First-principles data

1. Mg2ZnAl3Sb3Te3 (Cm): GGA-PBEsol mean distance from Zn to its 4 nearest neighbours 2.646 Å, mean distance from Mg to its 4 nearest neighbours 2.778 Å
2. Mg3ZnC4N8 (C2): HSE mean distance from Zn to its 4 nearest neighbours 2.031 Å, mean distance from Mg to its 4 nearest neighbours 2.061 Å
3. Cu4BeZnGe2Se6Te2 (Pm): r²SCAN mean distance from Zn to its 4 nearest neighbours 2.503 Å, mean distance from Be to its 4 nearest neighbours 2.354 Å
4. Cd4Zn2S3Te3 (Cm): HSE mean distance from Zn to its 4 nearest neighbours 2.527 Å
5. Zn3CuSn3SiP8 (C2): r²SCAN mean distance from Zn to its 4 nearest neighbours 2.374 Å, mean distance from Cu to its 4 nearest neighbours 2.277 Å
6. ordered Mg0.5Zn0.5Se (Cm): GGA-PBEsol mean distance from Zn to its 4 nearest neighbours 2.455 Å
7. Ba3ZnHgP4 (Cm): GGA-PBEsol mean distance from Zn to its 4 nearest neighbours 2.548 Å, mean distance from Hg to its 4 nearest neighbours 2.643 Å
8. ordered Zn0.375Cd0.625S (Cm): GGA-PBEsol mean distance from Zn to its 4 nearest neighbours 2.346 Å, mean distance from Cd to its 4 nearest neighbours 2.514 Å